Simulation summary

InAlPAs (space group P3m1) was studied in PBEsol, where its computed direct band gap equals 0.782 eV.
Within PBE+D3(BJ), Cd$_2$AsCl (space group R3m) is found to have a volume of 29.2 Å³ per atom.
Within GFN1-xTB (tight binding), WSSe (space group R3m) is found to have a volume of 17.5 Å³ per atom.
Within PBE, antifluorite Cu$_2$Te is found to have a volume of 19.6 Å³ per atom.
Pb$_3$Zn$_3$STe$_5$ (space group P3m1) was studied in r²SCAN, where its CBM effective mass equals 0.49 m₀.
Within PET-MAD-S 1.6 (machine-learned potential), Nb$_4$VC$_2$N$_3$ (space group P$\bar{6}$m2) ([11$\bar{2}$0] axis strained uniaxially by -1.5%) is found to have a strain energy of 3.418 meV/atom and a uniaxial tensile stress (negative in compression) of -6.959 GPa.
Si$_2$GeO$_6$ (space group C2) ((001) biaxial strain, ε$_∥$ = +3.6%, ε$_⊥$ = 0) was studied in SevenNet-0 (machine-learned potential), where its strain energy equals 8.090 meV/atom and its mean biaxial stress (tension positive) equals 2.437 GPa.
ScGa$_3$Al$_4$N$_8$ (space group Pm) was studied in PBE, where its direction-averaged hole mass m$_h$ (harmonic mean) equals 0.949 m₀.
Within PW91, a two-dimensional crystal of HfSe$_2$ is found to have a direction-averaged hole mass m$_h$ (harmonic mean) of 0.181 m₀ and an in-plane ⟨Y$_{2D}$⟩ of 66.13 N/m.
HfNb$_3$O$_8$ (space group Immm) was studied in PBEsol, where its density of states within about 0.4 eV of the Fermi energy equals 0.484 states/eV per atom.
Sr$_2$TiRuO$_6$ (space group I4/m) (-1.6% isotropic strain within the (001) plane) was studied in PBEsol (remark: doubtful: the run may have ended in a false, metastable or unconverged electronic or spin state), where its density of states within about 0.2 eV of the Fermi energy equals 0.557 states/eV per atom and its maximum spin magnetic moment on a single atom equals 0.000 Bohr magnetons.
V$_4$W$_4$SnSi$_3$ (space group P$\bar{4}$3m) was studied in PBE, where its ρ$_{calc}$ equals 8.777 g/cm^3, its mean nearest-neighbor separation equals 2.559 angstrom, its unit-cell parameter a equals 6.001 angstrom and its avg. NN distance at the W site (8 neighbors) equals 2.600 angstrom.